Computed values

second transition structure along the aqueous pathway for HF-facilitated Si–N scission by water in silicon nitride modeled as a Si(NHSiH3)2(OH)-NHSiH3 cluster, 3 further explicit waters, etchant at 1 mol/L, associative path; at this point: Si-N breaks and H transfer by B3LYP-D4/C-PCM => Si-N distance (bond to the leaving group) 2.368 Å, magnitude of the imaginary frequency 137 cm-1
gas-phase dissociation GaCl2(dmp) → GaCl2 + dmp, dmp: 3-dimethylaminopropyl by r2SCAN-D4//ωB97X-D3(BJ) (remark: not checked against measurements) => bond dissociation energy at 0 K 3.90 eV
zircon (O4SiZr), pair made of an O-site vacancy and H in an interstitial position (V_O–H_i), charge -1, C1 symmetry, atom: the defect's H, with 2 Zr, 3 O and 1 Si as neighbours by r2SCAN meta-GGA => on-site force constant (stiffest axis, with all other atoms held) 7.99 eV/Å², on-site force constant (middle axis, with all other atoms held) 4.09 eV/Å², on-site force constant (softest axis, with all other atoms held) 3.03 eV/Å², harmonic zero-point energy with H less that with D 61 meV
bare NiAl(110), surface Ni atom (bonded to 6 Al and 4 Ni, and to O of the adsorbate; 0.2 Å below the adsorbate-free surface's top heavy atom) beside reacted CO2 (split into O (on Al and Ni) and CO (on Ni)), coverage 1.08 per nm² by r2SCAN ΔSCF on r2SCAN+rVV10 geometries (remark: its lab check passed, but had no case like this; other products may be lower) => core-level Ni 2p3/2 binding energy (from the Fermi level, calibrated to one measured line) 852.49 eV, core-level Ni 2p3/2 binding-energy shift (relative to the substrate's own line) -0.38 eV, initial-state part of the Ni 2p3/2 shift (relative to the substrate's own line) -0.08 eV, final-state (screening) part of the Ni 2p3/2 shift (relative to the substrate's own line) -0.30 eV
adsorbed Ta(CH3O)2 + adsorbed H → adsorbed Ta(CH3O) + adsorbed CH3OH on Al-terminated Al3Ta(110) by rev-vdW-DF2 (remark: this method missed its lab check; the saddle is only one stage's, and another may be higher; DFT didn't follow the whole path) => activation barrier from the separately adsorbed reactants 1.47 eV
bare Ru(0001), MoCl5 adsorbed on a full inhibitor layer of aniline (bound by aniline → C6H6N* + ½ H2; 1.9 per nm²), 1.57 nm² cell by transition-state theory on optB88-vdW//r2SCAN+rVV10 (remark: not checked against measurements; the inhibitors move aside, over an unknown barrier; with estimated vibrations) => Arrhenius activation energy of molecular desorption (400 °C) 4.00 eV, log10 of the rate constant of molecular desorption in s⁻¹ (250 °C) -19.9, log10 of the rate constant of molecular desorption in s⁻¹ (400 °C) -11.3, log10 of the rate constant of molecular desorption in s⁻¹ (550 °C) -5.9
amorphous 1:2:1 indium-gallium-zinc oxide, O atom (neighbours Ga at 1.87 Å (which has 5 O), Zn at 1.92 Å (4 O), In at 2.04 Å (5 O); 2.71 Å from the defect) at an O vacancy (charge 0; the missing O was bonded to 1 In and 2 Ga; nearest metals In at 1.6 Å, Ga at 1.7 Å, Ga at 2.1 Å, Ga at 3.5 Å and Ga at 3.7 Å) by r2SCAN with half a core hole (remark: such values missed their lab check; a learned potential made the glass) => shift of the onset of the O K-edge absorption (relative to the same atom without the defect) -0.72 eV, shift of the centroid of the O K-edge absorption (relative to the same atom without the defect) 0.74 eV
free pair of neutral gallium and niobium atoms, head-on approach along the lowest potential curve found, at the stated c.m. energy by scalar-relativistic LDA (remark: not checked against measurements) => distance of closest approach (at 1000 eV) 0.611 Å, distance of closest approach (at 3000 eV) 0.4335 Å
initially clean Ge(100)-p(2×2) with buckled dimers after adsorption of 1.6 N atoms per nm², surface unit cell of 1.28 nm² by r2SCAN+rVV10 (remark: a rebuilt layer, which a real surface needn't reach; this method missed its lab check on level shifts) => highest occupied level of the slab's upper half (relative to vacuum) -5.01 eV, lowest unoccupied level of the slab's upper half (relative to vacuum) -4.28 eV
m-phase HfO2 (P21/c), uncompensated V_O site fraction 1.56%, lattice-matched to the (001) plane of the polar phase at -2% biaxial strain, in its own lowest-energy orientation, Hf32O63 supercell by r2SCAN+rVV10 (remark: not checked against measurements) => mean static permittivity (at fixed strain) 16.6, static permittivity normal to the film (at fixed strain, with its long axis along the film's normal and its twofold axis in the film's plane) 14.3, mean optical permittivity 4.77, lowest principal static permittivity (at fixed strain) 13.9, middle principal static permittivity (at fixed strain) 17.4, highest principal static permittivity (at fixed strain) 18.5
AlCl3 adsorbed on fluorinated anatase TiO2(001), with 4.7 terminal F per nm², non-dissociative adsorption, θ = 0.78 nm⁻² by RPBE-D3//r2SCAN+rVV10 (remark: not checked against measurements; the real surface's reconstruction is left out; counts from the monomer, though the vapour can be largely dimers) => adsorption energy (negative if bound) -0.95 eV
amorphous 5:1:6 indium-gallium-zinc oxide, O atom (bonded to 2 In and 1 Zn; 2.49 Å from the defect) at an O vacancy holding one H (charge +1; as H on metal; the missing O was bonded to 3 In; nearest metals In at 2.1 Å, In at 2.3 Å, In at 2.6 Å, In at 2.9 Å and In at 3.3 Å) by HSE06 on r2SCAN geometries (remark: such values missed their lab check; a learned potential made the glass) => quadrupole coupling C_Q of ¹⁷O -5.24 MHz
regular In–O bond near the interface between amorphous InGaZnO4 and amorphous Al2O3 on top of it, 2.0 Å into the amorphous InGaZnO4 from interface 1, total charge 0, reaction: among the atoms of In-O + HF, a step that breaks In-O, In-O, In-O, In-O, Zn-O, O-Al and O-H and forms In-O, In-O, In-F, In-O, O-Al, O-Al and O-H by r2SCAN+rVV10 (remark: one path at one site in one model; not checked against measurements) => reaction energy (final less initial state) -0.51 eV
diamond cubic Si (Fd-3m), substitutional W (W_Si), total magnetization (μB): 2 for q = 0, 1 for q = -1 by HSE06 hybrid DFT (remark: such values missed their lab check) => relaxation energy (charge 0, from the geometry of charge -1) 0.05 eV, Huang Rhys factor (charge 0, from the geometry of charge -1) 1.5, effective phonon energy (charge 0, along the 0/-1 configuration coordinate) 35 meV, relaxation energy (charge -1, from the geometry of charge 0) 0.05 eV, Huang Rhys factor (charge -1, from the geometry of charge 0) 1.5, effective phonon energy (charge -1, along the 0/-1 configuration coordinate) 35 meV
polar orthorhombic (space group No. 29) ZrO2 with Si on 6.25% of cation sites and uncompensated V_O on 1.56% of the O sublattice, σ = 0, Zr30Si2O63 SQS (one configuration), homogeneous P reversal through P4_2/nmc by r2SCAN meta-GGA (remark: the same calculation in r2SCAN+rVV10 missed its lab check; real films switch at far lower fields) => intrinsic coercive field from the path's steepest slope (forward) 30.7 MV/cm, intrinsic coercive field from the path's steepest slope (backward) 12.8 MV/cm
amorphous Si52N56H16 (a model of Si-rich SiN:H at 13 at.% H concentration), reaction Si-H + HF → Si-F + H2 of one molecule with one Si-H bond, for one reaction site picked to give a low-energy product, where H bonded to 1 Si is displaced from Si bonded to 1 H and 3 N, breaking a 1.49 Å bond by r2SCAN+rVV10 (remark: this method missed its lab check on reaction energies; the glass is a bond-switching model) => free energy of reaction (each gas at 1 bar, with the by-product removed to the gas, 25 °C) -1.66 eV, free energy of reaction (each gas at 1 bar, with the by-product removed to the gas, 400 °C) -1.58 eV, free energy of reaction (each gas at 1 bar, with the by-product removed to the gas, 900 °C) -1.50 eV
2H-MoTe2, W-for-Mo substitution (W_Mo) by HSE06 hybrid DFT => distance from the W atom to its nearest neighbour, Te (charge 0) 2.71 Å, displacement of the W atom from the lattice site (charge 0) 0.00 Å
Y5Pt3 intermetallic (P63/mcm), r²SCAN geometry by PBEsol + Boltzmann transport with a constant relaxation time (remark: the same calculation in r2SCAN missed its lab check on Hall coefficients for a constant mean free path; the mean Hall coefficient's sign depends on the scattering that is assumed; so anisotropic that a polycrystal's value can lie far from the mean) => ordinary weak-field Hall coefficient at 295 K (negative if electron-like) (field along a) 1.29 ×10⁻¹⁰ m³/C, ordinary weak-field Hall coefficient at 295 K (negative if electron-like) (field along c) -2.83 ×10⁻¹⁰ m³/C, ordinary weak-field Hall coefficient at 295 K (negative if electron-like) (averaged over directions) -0.084 ×10⁻¹⁰ m³/C
tetragonal P42/nmc ZrO2 with Be substituting 3.12% of the cation sites and charge-compensating vacancies on 1.56% of the O sites, Zr31BeO63 SQS supercell, one configuration, matched to the polar phase's (111) plane at 0% biaxial strain, own lowest-energy orientation by r2SCAN+rVV10 => density 5.957 g/cm³, effective polar phonon frequency 228 cm-1
reaction of adsorbed MoCl2 with adsorbed H to give adsorbed MoCl and HCl on the Si-terminated hexagonal MoSi2(10-11) surface by harmonic transition-state theory on rev-vdW-DF2 (remark: this method missed its lab check on barriers; a bond is so stretched that an adsorbate may be little more than its pieces; the saddle is only one stage's, and another may be higher; the path may not begin at the reactant's pose; DFT didn't follow the whole path) => log10 of the forward rate constant in s⁻¹ (200 °C, per site at unit coverages) 0.5, log10 of the forward rate constant in s⁻¹ (300 °C, per site at unit coverages) 2.7, log10 of the forward rate constant in s⁻¹ (400 °C, per site at unit coverages) 4.2
Mo3Si (molybdenum silicide) (Pm-3n), Si-on-Mo antisite (Si_Mo) by r2SCAN meta-GGA => relaxation volume (128-site supercell) -1.3 Å³, Bader charge of the antisite Si atom 0.07 e
amorphous In-Ga-Zn oxide (In:Ga:Zn = 2:1:1), O atom (bonded to 3 In at 2.00 to 2.11 Å), defect-free, quenched sample 5 by r2SCAN with semicore states (remark: such values missed their lab check; a learned potential made the glass) => quadrupole coupling C_Q of ¹⁷O 4.74 MHz
gas-phase CHF2O fragmenting into CHF2 and atomic oxygen, parent molecule: difluoromethoxy radical by B2GP-PLYP-D3(BJ)//ωB97X-D3(BJ) (remark: not checked against measurements) => bond dissociation energy at 0 K 4.11 eV
methylated amorphous SiO2 as a model for SiOCH, with 2.8 Si–CH3 nm⁻² and 1.4 OH nm⁻², TaCl5 adsorbed, 1.45 nm² surface unit cell by transition-state theory on r2SCAN+rVV10 (remark: not checked against measurements; one patch of a glass that a learned potential made; the slab may have a lower form) => Arrhenius activation energy of molecular desorption (250 °C) 0.87 eV, log10 of the prefactor of molecular desorption in s⁻¹ (250 °C) 17.6, log10 of the rate constant of molecular desorption in s⁻¹ (150 °C) 7.2, log10 of the rate constant of molecular desorption in s⁻¹ (250 °C) 9.2, log10 of the rate constant of molecular desorption in s⁻¹ (350 °C) 10.5, log10 of the rate constant of molecular desorption in s⁻¹ (450 °C) 11.5